Simulation summary

SOGGA run on monoclinic Sr4PSe2 (#11) finished: DOS within ~0.4 eV of EF = 0.458 states/eV per atom
HSE06 run on monoclinic Ag2Au5Mg (#12) finished: DOS within ~0.4 eV of EF = 0.239 states/eV per atom
PBEsol run on orthorhombic Co5LaP3 (#63), point defect Cl_P (6-fold site), sublattice concentration 1/12 finished: DOS within ~0.4 eV of EF = 0.730 states/eV per atom
SCAN run on LaCeIr2Ga6 (Amm2) finished: DOS within ~0.4 eV of EF = 1.128 states/eV per atom
PBEsol run on pyrite-type ruthenium oxide, point defect Ni_Ru, sublattice concentration 1/16 finished: DOS within ~0.4 eV of EF = 0.514 states/eV per atom
r2SCAN run on cubic GaCr4Nb (#216), point defect Sn_Ga, sublattice concentration 1/4 finished: DOS within ~0.4 eV of EF = 0.565 states/eV per atom
rMS-RPBEl run on delta-molybdenum mononitride (#186) finished: DOS within ~0.4 eV of EF = 0.373 states/eV per atom
BLYP run on TiNb2C2 (C2/c), Zr substituting for Ti, 1 in 6 finished: DOS within ~0.4 eV of EF = 0.530 states/eV per atom
PBEsol run on hexagonal InAgY (#189) finished: DOS within ~0.4 eV of EF = 0.503 states/eV per atom
r2SCAN run on lautite (CuAsS), point defect P_As, sublattice concentration 1/16 finished: DOS within ~0.4 eV of EF = 0.073 states/eV per atom
r2SCAN-L run on tetragonal Al3MgSr (#119), neutral point defect V_Sr, supercell of 45 atoms finished: DOS within ~0.4 eV of EF = 0.308 states/eV per atom
optB88-vdW run on monoclinic VMo3Se6Te2 (#8), point defect W_Mo (next to 6 Se), sublattice concentration 1/6 finished: DOS within ~0.4 eV of EF = 0.503 states/eV per atom
mBEEF run on monoclinic Zr2Sc2Se3S3 (#6) finished: DOS within ~0.4 eV of EF = 0.263 states/eV per atom, mixing enthalpy with respect to P-6c2 ScZrSe3 and P-6c2 ScZrS3 = 4.046 meV per atom
r2SCAN run on tetragonal GaMgBa (#129), point defect In_Mg, sublattice concentration 1/8 finished: DOS within ~0.4 eV of EF = 0.615 states/eV per atom
HSE06 run on monoclinic Ta4CN (#12), neutral point defect N_C, supercell of 36 atoms finished: DOS within ~0.4 eV of EF = 0.338 states/eV per atom
HSE06 run on monoclinic Pd3La2Ge5 (#15), neutral point defect Ge_i, supercell of 40 atoms finished: DOS within ~0.4 eV of EF = 0.275 states/eV per atom
HSE06 run on monoclinic Sn6Se4S (#5) finished: DOS within ~0.4 eV of EF = 0.264 states/eV per atom
HSE12s run on LaSc2O4 (Fd-3m), neutral O interstitial, 56-atom cell finished: DOS within ~0.4 eV of EF = 0.080 states/eV per atom
r2SCAN+SOC run on B2 rhodium aluminide (#221) finished: DOS within ~0.4 eV of EF = 0.319 states/eV per atom
PBEsol run on Ti4Nb3N7 (C2/m), neutral Ti vacancy (site 2 of 2), 42-atom cell finished: DOS within ~0.4 eV of EF = 0.386 states/eV per atom
mBEEF run on orthorhombic NbTaCuSb3 (#24) finished: DOS within ~0.4 eV of EF = 0.526 states/eV per atom, mixing enthalpy with respect to P-4m2 CuNb2Sb3 and P-4m2 CuTa2Sb3 = -1.223 meV per atom
r2SCAN run on tetragonal ZnNi9Si2 (#123), neutral point defect Zn_Si, supercell of 48 atoms finished: DOS within ~0.4 eV of EF = 0.659 states/eV per atom, spin polarization around the Fermi energy = -45.81 %, net spin magnetic moment per cell = 10.31 μB, largest local magnetic moment (spin contribution) = 0.478 μB
PBEsol run on ZrCuGa (Imm2), neutral Cu-on-Zr antisite (site 2 of 2), 24-atom cell finished: DOS within ~0.4 eV of EF = 0.598 states/eV per atom
PBEsol run on antiperovskite tetramanganese nitride (#221) finished: DOS within ~0.4 eV of EF = 0.942 states/eV per atom, spin polarization around the Fermi energy = 44.05 %, largest local magnetic moment (spin contribution) = 3.065 μB [expt.: ordered moment 3.53 μB (ε, for Mn, 300 K, corner site Mn I (0,0,0), neutron diffraction)]
HSE06 run on tetragonal PdZrHfMg (#99) finished: DOS within ~0.4 eV of EF = 0.453 states/eV per atom
MGGAC run on Hf12ZrAl3 (P4/mmm), neutral Hf-on-Al antisite (site 2 of 2), 32-atom cell finished: DOS within ~0.4 eV of EF = 0.966 states/eV per atom
HSEsol run on orthorhombic Sc4Se3S (#65) finished: DOS within ~0.4 eV of EF = 0.400 states/eV per atom
PBEsol run on triclinic Ga2LaSr (#2) finished: DOS within ~0.4 eV of EF = 0.834 states/eV per atom
MS-B86bl run on hexagonal SnHf4C2As (#187), neutral point defect V_C, supercell of 32 atoms finished: DOS within ~0.4 eV of EF = 0.352 states/eV per atom
r2SCAN+SOC run on hexagonal Sc3GeN2 (#194), neutral point defect V_Sc (6-fold site), supercell of 36 atoms finished: DOS within ~0.4 eV of EF = 0.172 states/eV per atom
LDA run on rhombohedral NiRu3La2 (#166) finished: DOS within ~0.4 eV of EF = 0.974 states/eV per atom
rVV10 run on trigonal TiHf3Se8 (#164), neutral point defect Ti_i, supercell of 36 atoms finished: DOS within ~0.4 eV of EF = 0.393 states/eV per atom